Relaxed structures from a DFT study of interstitial F at the Si core of the Lomer edge dislocation in SiC (F-43m)

They can include metastable forms and reference structures, such as a clean host or a free molecule. Learned potentials proposed many of the starting structures, and made any amorphous part.

The defect in the dipole's cell (C280FSi280, net moment 1 μB), relaxed in r2SCAN:
561
Lattice="15.3561 -15.482 -1.5404 15.3562 15.482 1.5401 0 0 12.3218" pbc="T T T"
Si 15.284 -13.818 0
C 13.891 -12.651 0
C 16.907 -12.719 0
Si 15.733 -9.393 0
Si 18.801 -9.428 0
Si 12.728 -9.316 0
Si 9.723 -9.204 0
C 14.267 -8.261 0
C 17.296 -8.295 0
C 20.401 -8.327 0
C 8.184 -8.19 0.001
C 11.264 -8.203 0
Si 6.651 -5.152 0.002
Si 9.727 -5.158 0.001
Si 12.743 -5.078 -0.001
Si 15.743 -4.999 -0.002
Si 18.824 -4.948 -0.001
Si 21.968 -4.88 0
Si 25.12 -4.883 0
C 8.191 -4.168 0.002
C 11.207 -4.065 -0.001
C 5.184 -4.043 0.004
C 14.184 -3.924 -0.004
C 17.226 -3.866 -0.001
C 20.345 -3.793 0
C 26.746 -3.794 0
C 23.546 -3.695 0
Si 9.39 -1.055 -0.012
Si 7.063 -0.993 0.005
Si 12.307 -0.759 -0.036
Si 4.169 -0.665 0.001
Si 1.114 -0.581 0
Si 15.299 -0.605 -0.002
Si 18.378 -0.522 0
Si 28.725 -0.516 0
Si 21.56 -0.366 0
Si 25.535 -0.365 0
C 15.052 -14.907 1.541
Si 14.057 -11.562 1.54
Si 17.091 -11.626 1.54
C 15.642 -10.482 1.542
C 18.716 -10.538 1.545
C 12.666 -10.37 1.541
Si 8.185 -7.178 1.541
Si 11.27 -7.184 1.541
Si 14.285 -7.196 1.541
Si 17.32 -7.19 1.542
Si 20.421 -7.19 1.545
Si 23.536 -7.207 1.541
C 6.64 -6.169 1.541
C 9.733 -6.172 1.541
C 12.778 -6.12 1.541
C 15.789 -6.085 1.541
C 18.861 -6.068 1.542
C 21.985 -6.034 1.542
Si 8.197 -3.162 1.54
Si 5.266 -2.991 1.541
Si 11.148 -3.027 1.54
Si 14.079 -2.851 1.541
Si 17.119 -2.769 1.541
Si 20.268 -2.67 1.541
Si 26.83 -2.668 1.54
Si 23.548 -2.539 1.54
C 9.628 -2.052 1.54
C 6.795 -2.016 1.541
C 12.502 -1.8 1.54
C 3.93 -1.749 1.541
C 15.499 -1.69 1.541
C 18.579 -1.618 1.541
C 28.523 -1.613 1.54
C 21.782 -1.482 1.54
C 25.315 -1.482 1.54
Si 10.578 1.145 1.54
F 8.976 1.279 1.54
Si 6.061 1.52 1.541
Si 2.977 1.612 1.541
Si 13.426 1.553 1.54
Si 16.453 1.651 1.54
Si 19.453 1.756 1.54
Si 27.635 1.759 1.54
Si 22.256 2.086 1.54
Si 24.829 2.087 1.54
C 11.669 2.611 1.54
C 4.616 2.683 1.541
C 14.804 2.75 1.54
C 7.478 2.808 1.541
C 17.833 2.83 1.54
C 20.706 3.051 1.54
C 26.377 3.051 1.54
C 23.542 3.324 1.54
Si 9.731 5.937 1.54
Si 6.575 5.985 1.54
Si 12.895 6.032 1.54
Si 15.983 6.085 1.541
Si 18.994 6.166 1.541
Si 22 6.279 1.541
C 8.171 7.114 1.54
C 11.288 7.119 1.54
C 14.412 7.171 1.541
C 17.454 7.22 1.541
C 20.459 7.279 1.541
Si 19.001 10.422 1.542
Si 12.908 10.53 1.54
Si 15.999 10.495 1.541
C 14.513 11.62 1.54
C 17.566 11.58 1.541
Si 15.303 -13.82 3.08
C 13.907 -12.651 3.081
C 16.953 -12.721 3.08
Si 15.737 -9.393 3.082
Si 18.808 -9.429 3.086
Si 12.731 -9.317 3.081
Si 9.725 -9.204 3.081
C 14.269 -8.262 3.082
C 17.3 -8.296 3.084
C 20.406 -8.325 3.094
C 8.185 -8.19 3.081
C 11.265 -8.204 3.081
Si 6.651 -5.152 3.079
Si 9.727 -5.158 3.081
Si 12.743 -5.078 3.082
Si 15.744 -4.998 3.083
Si 18.825 -4.947 3.084
Si 21.969 -4.88 3.082
Si 25.121 -4.883 3.081
C 8.191 -4.168 3.079
C 11.207 -4.065 3.082
C 5.185 -4.043 3.077
C 14.184 -3.924 3.085
C 17.226 -3.866 3.083
C 20.346 -3.792 3.082
C 26.747 -3.794 3.081
C 23.547 -3.695 3.081
Si 9.39 -1.055 3.093
Si 7.063 -0.992 3.077
Si 12.306 -0.758 3.117
Si 4.169 -0.665 3.08
Si 1.114 -0.581 3.082
Si 15.298 -0.604 3.083
Si 18.378 -0.522 3.081
Si 28.725 -0.516 3.081
Si 21.56 -0.366 3.081
Si 25.536 -0.365 3.081
C 10.683 0.245 3.141
C 5.875 0.399 3.072
C 2.776 0.517 3.08
C 13.647 0.479 3.086
C 16.699 0.566 3.081
C 19.777 0.67 3.081
C 27.318 0.672 3.081
C 22.728 1.069 3.081
C 24.362 1.069 3.081
Si 8.041 3.655 3.103
Si 11.462 3.734 3.079
Si 4.843 3.786 3.084
Si 14.616 3.843 3.081
Si 17.663 3.917 3.081
Si 20.61 4.102 3.081
Si 26.47 4.102 3.08
Si 23.541 4.289 3.081
C 9.743 4.759 3.067
C 6.508 4.869 3.113
C 12.962 4.907 3.077
C 16.069 4.991 3.081
C 19.055 5.111 3.081
C 22.012 5.273 3.081
C 25.068 5.273 3.081
Si 11.29 8.271 3.08
Si 14.403 8.286 3.08
Si 17.445 8.291 3.081
Si 20.459 8.302 3.081
C 9.74 9.443 3.081
C 12.86 9.401 3.08
C 15.941 9.399 3.08
C 18.955 9.371 3.081
Si 14.632 12.723 3.081
Si 17.691 12.667 3.081
C 16.261 13.812 3.081
C 15.06 -14.905 4.621
Si 14.067 -11.563 4.621
Si 17.114 -11.629 4.621
C 18.749 -10.554 4.621
C 15.657 -10.487 4.621
C 12.672 -10.372 4.621
Si 8.185 -7.178 4.621
Si 11.27 -7.184 4.621
Si 14.287 -7.197 4.622
Si 17.323 -7.19 4.624
Si 20.425 -7.191 4.628
Si 23.542 -7.208 4.623
C 6.64 -6.169 4.62
C 9.732 -6.172 4.621
C 12.779 -6.121 4.622
C 15.79 -6.086 4.624
C 18.863 -6.067 4.626
C 21.988 -6.034 4.623
Si 8.19 -3.167 4.62
Si 5.259 -2.998 4.617
Si 11.142 -3.034 4.628
Si 14.074 -2.852 4.633
Si 17.113 -2.766 4.623
Si 20.266 -2.668 4.622
Si 26.83 -2.669 4.621
Si 23.548 -2.539 4.621
C 9.623 -2.064 4.63
C 6.782 -2.025 4.61
C 12.496 -1.809 4.647
C 3.928 -1.75 4.62
C 15.489 -1.686 4.625
C 18.574 -1.616 4.622
C 28.524 -1.613 4.621
C 21.78 -1.481 4.621
C 25.316 -1.481 4.621
Si 10.219 1.39 4.606
Si 6.217 1.451 4.613
Si 3.031 1.602 4.619
Si 13.361 1.576 4.618
Si 16.435 1.654 4.62
Si 19.447 1.756 4.621
Si 27.643 1.758 4.621
Si 22.256 2.086 4.621
Si 24.831 2.086 4.621
C 8.135 2.417 4.591
C 11.621 2.642 4.619
C 4.756 2.667 4.619
C 14.778 2.75 4.62
C 17.824 2.829 4.621
C 20.703 3.05 4.621
C 26.382 3.05 4.621
C 23.543 3.323 4.621
Si 9.738 5.933 4.616
Si 6.582 5.986 4.641
Si 12.898 6.031 4.618
Si 15.985 6.085 4.621
Si 18.994 6.166 4.621
Si 22.001 6.279 4.621
C 8.177 7.113 4.624
C 11.291 7.117 4.618
C 14.414 7.171 4.619
C 17.454 7.22 4.621
C 20.46 7.279 4.621
Si 19.001 10.422 4.619
Si 12.908 10.53 4.621
Si 15.999 10.495 4.621
C 14.513 11.62 4.621
C 17.566 11.58 4.621
Si 15.308 -13.819 6.161
C 13.911 -12.651 6.161
C 16.961 -12.722 6.161
Si 15.743 -9.396 6.161
Si 18.822 -9.438 6.161
Si 12.733 -9.318 6.161
Si 9.725 -9.205 6.161
C 14.274 -8.265 6.161
C 17.31 -8.303 6.161
C 20.426 -8.347 6.161
C 8.184 -8.191 6.161
C 11.266 -8.206 6.161
Si 6.648 -5.154 6.161
Si 9.723 -5.16 6.162
Si 12.741 -5.08 6.164
Si 15.741 -4.998 6.165
Si 18.822 -4.944 6.162
Si 21.969 -4.879 6.161
Si 25.122 -4.883 6.161
C 8.186 -4.17 6.161
C 11.203 -4.07 6.166
C 5.181 -4.045 6.158
C 14.18 -3.925 6.169
C 17.221 -3.863 6.163
C 20.345 -3.791 6.162
C 26.747 -3.794 6.161
C 23.547 -3.694 6.161
Si 7.042 -1.024 6.158
Si 9.346 -1.047 6.162
Si 4.174 -0.669 6.16
Si 12.221 -0.7 6.165
Si 1.12 -0.581 6.161
Si 15.267 -0.595 6.161
Si 18.366 -0.52 6.161
Si 28.729 -0.516 6.161
Si 21.557 -0.366 6.161
Si 25.536 -0.365 6.161
C 5.893 0.387 6.158
C 10.497 0.361 6.165
C 2.791 0.519 6.161
C 13.591 0.501 6.162
C 16.675 0.57 6.161
C 19.768 0.672 6.161
C 27.322 0.673 6.161
C 22.726 1.069 6.161
C 24.362 1.069 6.161
Si 8.177 3.572 6.152
Si 4.895 3.768 6.161
Si 11.47 3.752 6.16
Si 14.613 3.845 6.161
Si 17.661 3.918 6.161
Si 20.61 4.102 6.161
Si 26.474 4.102 6.161
Si 23.542 4.289 6.161
C 6.584 4.791 6.161
C 9.775 4.77 6.157
C 12.972 4.913 6.16
C 16.069 4.991 6.161
C 19.055 5.11 6.161
C 22.012 5.272 6.161
C 25.071 5.272 6.161
Si 11.292 8.27 6.16
Si 14.405 8.286 6.16
Si 17.446 8.291 6.16
Si 20.459 8.302 6.16
C 9.743 9.443 6.162
C 12.861 9.401 6.161
C 15.942 9.399 6.161
C 18.955 9.372 6.16
Si 14.632 12.722 6.162
Si 17.689 12.666 6.161
C 16.261 13.812 6.162
C 15.06 -14.905 7.701
Si 14.067 -11.563 7.701
Si 17.114 -11.629 7.701
C 18.749 -10.554 7.701
C 15.657 -10.487 7.701
C 12.672 -10.372 7.701
Si 8.183 -7.179 7.701
Si 11.268 -7.186 7.701
Si 14.287 -7.2 7.701
Si 17.324 -7.192 7.699
Si 20.425 -7.191 7.694
Si 23.542 -7.209 7.7
C 6.638 -6.169 7.701
C 9.73 -6.175 7.701
C 12.779 -6.125 7.701
C 15.791 -6.09 7.7
C 18.863 -6.068 7.697
C 21.988 -6.034 7.699
Si 8.186 -3.169 7.701
Si 5.253 -3.004 7.701
Si 11.129 -3.026 7.701
Si 14.055 -2.837 7.701
Si 17.105 -2.763 7.701
Si 20.263 -2.668 7.701
Si 26.83 -2.668 7.701
Si 23.547 -2.539 7.701
C 9.611 -2.053 7.701
C 6.775 -2.035 7.702
C 3.928 -1.751 7.702
C 12.459 -1.775 7.701
C 15.474 -1.679 7.701
C 18.567 -1.615 7.701
C 28.525 -1.612 7.701
C 21.777 -1.481 7.701
C 25.316 -1.481 7.701
Si 6.226 1.44 7.701
Si 10.148 1.425 7.701
Si 3.041 1.601 7.701
Si 13.337 1.588 7.701
Si 16.425 1.657 7.701
Si 19.443 1.757 7.701
Si 27.645 1.759 7.701
Si 22.255 2.086 7.701
Si 24.831 2.086 7.701
C 8.179 2.406 7.701
C 11.601 2.646 7.701
C 4.771 2.661 7.701
C 14.768 2.751 7.701
C 17.819 2.828 7.701
C 20.702 3.05 7.701
C 26.384 3.05 7.701
C 23.543 3.323 7.701
Si 6.615 5.947 7.701
Si 9.749 5.935 7.701
Si 12.904 6.033 7.701
Si 15.986 6.085 7.701
Si 18.995 6.166 7.701
Si 22.001 6.278 7.701
C 8.186 7.106 7.702
C 11.297 7.119 7.701
C 14.417 7.173 7.701
C 17.455 7.221 7.701
C 20.46 7.28 7.701
Si 18.999 10.42 7.7
Si 12.908 10.529 7.702
Si 15.998 10.494 7.701
C 14.513 11.62 7.702
C 17.565 11.579 7.701
Si 15.303 -13.82 9.242
C 13.906 -12.651 9.242
C 16.953 -12.721 9.242
Si 15.737 -9.394 9.24
Si 18.808 -9.43 9.236
Si 12.73 -9.317 9.241
Si 9.724 -9.204 9.242
C 14.269 -8.264 9.241
C 17.301 -8.298 9.238
C 20.406 -8.326 9.228
C 8.183 -8.19 9.242
C 11.264 -8.205 9.241
Si 6.647 -5.154 9.242
Si 9.723 -5.16 9.241
Si 12.741 -5.081 9.238
Si 15.742 -4.999 9.237
Si 18.823 -4.947 9.238
Si 21.968 -4.88 9.24
Si 25.121 -4.883 9.241
C 8.186 -4.171 9.242
C 11.203 -4.07 9.236
C 5.181 -4.045 9.245
C 14.18 -3.926 9.233
C 17.222 -3.865 9.239
C 20.344 -3.792 9.24
C 26.746 -3.794 9.241
C 23.546 -3.695 9.241
Si 7.042 -1.024 9.245
Si 9.346 -1.047 9.241
Si 4.174 -0.669 9.243
Si 12.221 -0.701 9.238
Si 1.12 -0.581 9.242
Si 15.267 -0.595 9.242
Si 18.366 -0.52 9.242
Si 28.728 -0.516 9.241
Si 21.556 -0.366 9.242
Si 25.536 -0.365 9.241
C 5.893 0.387 9.245
C 10.497 0.361 9.238
C 2.791 0.519 9.242
C 13.591 0.501 9.241
C 16.675 0.57 9.241
C 19.768 0.672 9.242
C 27.322 0.673 9.241
C 22.726 1.069 9.241
C 24.362 1.069 9.241
Si 4.895 3.768 9.242
Si 11.47 3.752 9.242
Si 14.613 3.845 9.242
Si 17.661 3.918 9.242
Si 20.61 4.102 9.242
Si 26.474 4.102 9.241
Si 23.542 4.289 9.242
C 6.584 4.791 9.242
C 9.775 4.77 9.246
C 12.972 4.913 9.243
C 16.069 4.991 9.242
C 19.055 5.11 9.241
C 22.012 5.272 9.241
C 25.07 5.272 9.241
Si 11.292 8.27 9.243
Si 14.404 8.286 9.242
Si 17.445 8.291 9.242
Si 20.458 8.301 9.241
C 9.742 9.443 9.241
C 12.861 9.401 9.242
C 15.941 9.399 9.242
C 18.954 9.372 9.242
Si 14.632 12.723 9.242
Si 17.689 12.665 9.242
C 16.263 13.813 9.242
Si 8.177 3.572 9.251
C 15.052 -14.907 10.782
Si 14.057 -11.562 10.782
Si 17.092 -11.626 10.782
C 15.642 -10.483 10.781
C 18.716 -10.538 10.777
C 12.666 -10.37 10.782
Si 8.184 -7.178 10.782
Si 11.268 -7.184 10.781
Si 14.285 -7.197 10.781
Si 17.319 -7.19 10.779
Si 20.42 -7.19 10.777
Si 23.536 -7.207 10.781
C 6.639 -6.169 10.783
C 9.731 -6.172 10.782
C 12.777 -6.121 10.78
C 15.788 -6.086 10.779
C 18.86 -6.068 10.779
C 21.984 -6.034 10.78
Si 8.19 -3.167 10.783
Si 5.259 -2.998 10.786
Si 11.142 -3.034 10.774
Si 14.075 -2.853 10.769
Si 17.114 -2.767 10.779
Si 20.266 -2.669 10.781
Si 26.83 -2.669 10.782
Si 23.547 -2.539 10.781
C 9.623 -2.064 10.772
C 6.782 -2.025 10.793
C 12.496 -1.809 10.755
C 3.928 -1.75 10.783
C 15.49 -1.687 10.778
C 18.574 -1.617 10.781
C 28.524 -1.613 10.781
C 21.779 -1.482 10.781
C 25.315 -1.482 10.781
Si 10.22 1.39 10.797
Si 6.217 1.451 10.79
Si 3.031 1.602 10.784
Si 13.361 1.576 10.785
Si 16.435 1.654 10.783
Si 19.447 1.756 10.782
Si 27.643 1.758 10.782
Si 22.256 2.086 10.782
Si 24.831 2.086 10.782
C 8.135 2.417 10.812
C 11.621 2.642 10.784
C 4.756 2.667 10.784
C 14.778 2.75 10.782
C 17.824 2.829 10.782
C 20.703 3.05 10.782
C 26.382 3.05 10.782
C 23.543 3.324 10.782
Si 9.738 5.933 10.787
Si 6.582 5.986 10.762
Si 12.898 6.031 10.785
Si 15.985 6.085 10.782
Si 18.994 6.166 10.782
Si 22 6.278 10.782
C 8.177 7.112 10.779
C 11.291 7.117 10.785
C 14.414 7.171 10.783
C 17.454 7.221 10.782
C 20.459 7.28 10.782
Si 18.999 10.42 10.783
Si 12.908 10.53 10.782
Si 15.998 10.494 10.782
C 14.513 11.62 10.782
C 17.565 11.58 10.782
C 10.683 0.244 12.262
C 5.875 0.399 12.331
C 2.776 0.517 12.323
C 13.647 0.478 12.317
C 16.699 0.565 12.321
C 19.777 0.67 12.322
C 27.318 0.672 12.322
C 22.728 1.069 12.322
C 24.362 1.069 12.322
Si 8.041 3.655 12.3
Si 11.462 3.734 12.324
Si 4.843 3.786 12.319
Si 14.616 3.843 12.322
Si 17.663 3.917 12.322
Si 20.61 4.102 12.322
Si 26.47 4.102 12.322
Si 23.54 4.289 12.322
C 9.743 4.759 12.335
C 6.508 4.869 12.29
C 12.962 4.907 12.326
C 16.069 4.992 12.322
C 19.055 5.111 12.322
C 22.012 5.273 12.322
C 25.068 5.273 12.322
Si 11.29 8.271 12.323
Si 14.403 8.286 12.323
Si 17.445 8.291 12.323
Si 20.458 8.302 12.323
C 9.74 9.443 12.322
C 12.86 9.401 12.322
C 15.941 9.399 12.323
C 18.955 9.372 12.324
Si 14.631 12.723 12.322
Si 17.689 12.666 12.322
C 16.261 13.812 12.322
